First-principles data

wz-AlN:Zn,Ge with 12.5% Zn and 12.5% Ge as percentages of all cation sites, cell and ions relaxed to zero stress, one Al36Zn6Ge6N48 SQS cell, single ferroelectric domain; HSE06 hybrid DFT (remark: the same calculation in r2SCAN+rVV10 missed its lab check); piezoelectric constant d33: 4.4 pm/V; piezoelectric constant d31: -1.9 pm/V; piezoelectric constant d15: -3.0 pm/V; piezoelectric constant d33,f of a clamped film (along c): 3.30 pm/V
La-doped wurtzite ZnO with La on 8.33% of cation sites and charge-compensating vacancies on 4.17% of cation sites, cell and ions relaxed to zero stress, one Zn42La4O48 SQS cell, single ferroelectric domain; r2SCAN+rVV10 (remark: this method missed its lab check); piezoelectric constant d33: 13.0 pm/V; piezoelectric constant d31: -6.1 pm/V; piezoelectric constant d15: -9.5 pm/V; piezoelectric constant d33,f of a clamped film (along c): 6.90 pm/V
HfO2:(V,N) in the polar Pca2₁ phase, 3.12% cation-site V and 1.56% anion-site N, cell and ions relaxed to zero stress, single Hf31VO63N SQS cell, single-domain state, 1 along the long axis, 3 along P measured from the fluorite phase; DFT-LDA (remark: not checked against measurements); piezoelectric constant d33: -2.7 pm/V; piezoelectric constant d31: -2.9 pm/V; piezoelectric constant d32: -2.0 pm/V; piezoelectric constant d15: -3.3 pm/V; piezoelectric constant d24: 7.4 pm/V; piezoelectric constant d33,f of a clamped film (along c): -4.30 pm/V
wurtzite AlN with Sc on 50% of the cation sites, with the dopants filling adjacent basal planes in turn, stress-free, Al24Sc24N48 cell, single domain; r2SCAN meta-GGA; piezoelectric constant d33: 13.8 pm/V; piezoelectric constant d31: -5.7 pm/V; piezoelectric constant d15: -4.6 pm/V; piezoelectric constant d33,f of a clamped film (along c): 7.27 pm/V
Bi-doped polar orthorhombic ZrO2 (Pca2₁) with Bi on 18.8% of cation sites and charge-compensating vacancies on 4.69% of O sites, cell and ions relaxed to zero stress, single Zr26Bi6O61 SQS cell, single-domain state, 1 along the long axis, 3 along P measured from the fluorite phase; HSE06 hybrid DFT (remark: not checked against measurements; a more distorted form of the stress-free polar phase is lower; uncertain, as one strain is very soft); piezoelectric constant d33: 7.0 pm/V; piezoelectric constant d31: -4.5 pm/V; piezoelectric constant d32: -22.1 pm/V; piezoelectric constant d15: -16.0 pm/V; piezoelectric constant d24: -7.3 pm/V
wurtzite GaN with B on 16.7% of the cation sites, stress-free, one quasi-random Ga40B8N48 cell, single domain; r2SCAN meta-GGA (remark: the same calculation in r2SCAN+rVV10 missed its lab check; functionals disagree widely); piezoelectric constant d33: 0.4 pm/V; piezoelectric constant d33,f of a clamped film (along c): 0.07 pm/V
wurtzite-type Zn0.67Mg0.33O with calcium substituted on 8.33% of the cation sites, cell and ions relaxed to zero stress, one Zn28Mg16Ca4O48 SQS cell, single ferroelectric domain; HSE06 hybrid DFT (remark: the same calculation in r2SCAN+rVV10 missed its lab check); piezoelectric constant d33: 17.6 pm/V; piezoelectric constant d31: -7.5 pm/V; piezoelectric constant d15: -9.0 pm/V; piezoelectric constant d33,f of a clamped film (along c): 8.75 pm/V
wurtzite AlN with Ti on 2.08% of the cation sites and C on 2.08% of the anion sites, stress-free, one quasi-random Al47TiCN47 cell, single domain; DFT (PBEsol) (remark: the same calculation in r2SCAN+rVV10 missed its lab check); piezoelectric constant d33: 6.3 pm/V; piezoelectric constant d31: -2.6 pm/V; piezoelectric constant d15: -2.9 pm/V; piezoelectric constant d33,f of a clamped film (along c): 4.72 pm/V
oxygen-deficient wurtzite ZnO (6.25% of O sites vacant, no charge compensation), variable-cell relaxation to zero stress, Zn48O45 supercell, single-domain state; HSE06 hybrid DFT (remark: not checked against measurements; may be wrong, to judge by measurements); piezoelectric constant d33: 8.5 pm/V; piezoelectric constant d31: -4.0 pm/V; piezoelectric constant d15: -7.4 pm/V; piezoelectric constant d33,f of a clamped film (along c): 5.02 pm/V
polar orthorhombic ZrO2 (space group Pca2_1) with 6.25% of the cations replaced by Sc and 6.25% by Nb, cell and ions relaxed to zero stress, single Zr28Sc2Nb2O64 SQS cell, single-domain state, 1 along the long axis, 3 along P measured from the fluorite phase; r2SCAN+rVV10 (remark: not checked against measurements); piezoelectric constant d33: -2.5 pm/V; piezoelectric constant d31: -3.4 pm/V; piezoelectric constant d32: -3.1 pm/V; piezoelectric constant d15: -3.4 pm/V; piezoelectric constant d24: 8.8 pm/V; piezoelectric constant d33,f of a clamped film (along c): -4.48 pm/V
ferroelectric orthorhombic phase of HfO2 with 75% Zr on cation sites, the dopants filling neighbouring cation layers perpendicular to [010] one after another, mechanically free, Zr24Hf8O64 cell, monodomain, long axis as 1, polarization as 3, sign of P taken from the fluorite reference; r2SCAN meta-GGA (remark: not checked against measurements); piezoelectric constant d33: -1.9 pm/V; piezoelectric constant d31: -3.7 pm/V; piezoelectric constant d32: -2.6 pm/V; piezoelectric constant d15: -3.4 pm/V; piezoelectric constant d24: 8.0 pm/V; piezoelectric constant d33,f of a clamped film (along c): -3.73 pm/V
polar orthorhombic (Pca21) HfO2 with In on 12.5% of the cation sites and Nb on 12.5% of the cation sites, stress-free, one quasi-random Hf24In4Nb4O64 cell, single domain, axis 1 the long one and 3 along the polarization as counted from fluorite; HSE06 hybrid DFT (remark: not checked against measurements); piezoelectric constant d33: -2.3 pm/V; piezoelectric constant d31: -11.5 pm/V; piezoelectric constant d32: -1.0 pm/V; piezoelectric constant d15: -7.4 pm/V; piezoelectric constant d24: 5.8 pm/V; piezoelectric constant d33,f of a clamped film (along c): -4.51 pm/V